Crystal, Space group, Case, Method, Remark, Result
KLaO2, R-3m, -, HSE06 hybrid DFT, -, electronic permittivity 3.29; lowest optical vibration 87 cm⁻¹; top vibration frequency 497 cm⁻¹
Y₃Zr₂Sn₃Si, P6₃/mcm, -, r2SCAN meta-GGA, -, density 6.34 g/cm³; cohesive energy 5.02 eV/atom; states at Fermi level 0.624 per eV per atom
ScMo2B6, R-3m, -, DFT (PBEsol), -, net moment 0.0 μB/atom
Ag3GeS3Cl, Cmc21, -, r2SCAN+rVV10, -, density 4.96 g/cm³; cohesive energy 3.37 eV/atom
Be(BF₄)F, Cc, "gap: HSE06, wavelength: 150, thickness: 500", "r2SCAN+rVV10 with independent particles and HSE06's gap, where absorption reaches 1 per μm", 0.53 eV above the gap, photon energy at which absorption reaches 1 per μm 11.36 eV
TbMgNiH₄, P2₁3, -, r2SCAN meta-GGA, -, volume 10 Å³/atom
ZrNi2Si2, I4/mmm, -, DFT (PBEsol), -, phonon-limited resistivity at 300 K along the best direction 8.51 μΩ cm; ratio of the highest to the lowest resistivity by direction 1.79; phonon-limited resistivity at 77 K by Ziman's formula 1.55 μΩ cm; rise of the phonon-limited resistivity with temperature at 300 K 0.38 % per K; Drude lifetime of the electrons at 300 K 14.7 fs; plasma energy in PBEsol 5.26 eV
rock salt ScSe, -, -, r2SCAN+rVV10, -, energy of formation -1.8 eV/atom
irarsite (IrAsS), P213, -, r2SCAN meta-GGA, -, theoretical band gap 1.9 eV
BaAl₂Ge₂O₈, R3̄, -, HSE06 hybrid DFT, -, theoretical least direct gap 5.65 eV
ThGa₂, P6/mmm, -, "phonons alone in r2SCAN, at 300 K", -, mean free path of electrons at 300 K in r2SCAN 17.6 nm
GeSb₂Se₄, R3̄m, -, "r2SCAN+rVV10, averaged at 300 K", -, mean hole mass 0.22 mₑ
TcRu2RhB6, P3m1, -, r2SCAN meta-GGA, -, energy of formation -0.3 eV/atom
KPd₃Bi₄, P3̄m1, -, r2SCAN+rVV10, -, energy of formation -0.3 eV/atom
Li₃Cu₂SbO₆, Fddd, -, r2SCAN meta-GGA, -, energy of formation -1.6 eV/atom
YCoNiP₂, I4̄m2, -, r2SCAN meta-GGA, -, largest atomic moment 1.09 μB; magnetisation 0.00 T; size of the spin polarisation at Fermi level 0.0 %; lead of parallel spins over the best other order -56 meV per magnetic atom